Simulation summary

With LAK on r2SCAN+rVV10 geometries, we obtain for 2H-stacked MoS2 (P63/mmc) in which antimony substitutes for 1% of the sulfur atoms (impurity density 3.7×10²⁰ cm⁻³) (neutral dopants periodically arranged in the layered bulk, cell fixed to the undoped r2SCAN+rVV10 one, spin-orbit interaction omitted) (remark: not checked against measurements) an Ω_cell × rms hole–dopant matrix element Mkk′ for k and k′ 0.46 Å⁻¹ apart at 0.31 eV from the band edge of 77 eV Å³.
With LAK on r2SCAN geometries, we obtain for Ga-site-doped GaP (F-43m) with 7.7×10²⁰ Cd atoms per cm³ (3.12% of that sublattice) (neutral dopants in a periodic supercell, undoped r2SCAN lattice parameters, without SOC) (remark: not checked against measurements) an Ω_cell × rms hole–dopant matrix element Mkk′ for k and k′ 0.58 Å⁻¹ apart at 0.27 eV from the band edge of 87 eV Å³.
With TASK on r2SCAN geometries, we obtain for heavily silicon-doped AlSb (F-43m, 1.1×10²¹ dopant atoms/cm³ on 6.25% of the antimony sites) (ordered neutral dopants, r2SCAN+rVV10 lattice parameters of the pristine host, spin-orbit coupling neglected) (remark: not checked against measurements) an Ω_cell × rms hole–dopant matrix element Mkk′ for k and k′ 0.72 Å⁻¹ apart at 0.22 eV from the band edge of 38 eV Å³.
With TASK on r2SCAN geometries, we obtain for heavily beryllium-doped AlAs (F-43m, 1.4×10²¹ dopant atoms/cm³ on 6.25% of the aluminum sites) (neutral dopants in a periodic supercell, undoped r2SCAN lattice parameters, without SOC) (remark: not checked against measurements) an Ω_cell × rms hole–dopant matrix element Mkk′ for k and k′ 0.78 Å⁻¹ apart at 0.18 eV from the band edge of 42 eV Å³.